At the HSE06 level, the (100) surface of Cd4ZnTe5 [I-4] (20.2 Å film) shows a surface formation energy of 0.49 J/m².